Calculated properties

- monoclinic AlMo3V2 [C2/m]: r2SCAN ε2^inter(0.5 eV) 98, ε2^inter(0.75 eV) 73, ε2^inter(1 eV) 62, ε2^inter(1.25 eV) 44, ε2^inter(1.5 eV) 37, ε2^inter(2 eV) 29
- monoclinic In2Mg3Sn2 [C2/m]: r2SCAN resistivity–mean free path product along the worst axis 24.5 ×10⁻¹⁶ Ω m²